HSE06 on r2SCAN geometries gives an O atom (bonded to 2 In and 1 Zn; 2.82 Å from the defect) at interstitial H (charge +1; as a hydroxyl; nearest metals Zn at 2.4 Å, In at 2.6 Å, In at 2.9 Å, In at 3.1 Å and Ga at 3.2 Å) in underdense amorphous InGaZnO4 of density 5.24 g/cm³ (remark: such values missed their lab check; a learned potential made the glass) a ¹⁷O C_Q of 4.72 MHz.